Calculations on LaIn2Ge (P4mm) with DFT (r2SCAN) yield an EFG tensor eigenvalue Vzz for La of 5.89 ×10²¹ V/m², an electric field gradient asymmetry η at the lanthanum nucleus of 0.00, an abs(CQ) for La of 29.4 MHz, a highest nuclear quadrupole resonance frequency of lanthanum of 6.29 MHz, an EFG tensor eigenvalue Vzz for In of 5.80 ×10²¹ V/m² and an electric field gradient asymmetry η at the indium nucleus of 0.97.